Simulation summary

Task: estimate the r²SCAN result for the yttrium hafnium arsenide Y2HfAs3 (P-3m1, #164).
Answer: mean Bader basin volume (Y) 15.3 Å³, mean Bader basin volume (Hf) 14.8 Å³ and mean Bader basin volume (As) 30.3 Å³

Task: estimate the r²SCAN result for the La-Pt-Cu-Ga compound La2Pt4CuGa3 (P-4m2, #115).
Answer: mean Bader basin volume (La) 20.8 Å³, mean Bader basin volume (Pt) 23.5 Å³, mean Bader basin volume (Cu) 13.7 Å³ and mean Bader basin volume (Ga) 14.0 Å³